DFT results

We ran r²SCAN on tetragonal BaMgRh in No. 129 and found that its unscreened intraband plasma energy is 3.60 eV, its minimum unscreened ħω_p over polarizations is 2.35 eV, its lowest bulk plasmon energy is 7.48 eV, its localized surface plasmon resonance quality factor −ε1/ε2 at 633 nm is 0.17, its solar absorptance αs (opaque) is 45 % and its T_lum (film thickness 10 nm) is 28 %.
When orthorhombic Ti₅Ge₂Sb₂ in No. 64 is calculated with r²SCAN, the unscreened intraband plasma energy is 1.86 eV, the minimum unscreened ħω_p over polarizations is 1.59 eV, the lowest bulk plasmon energy is 18.49 eV, the solar absorptance αs (opaque) is 49 %, the T_lum (film thickness 10 nm) is 31 % and the spectral extent of optical hyperbolicity is 0.00 eV.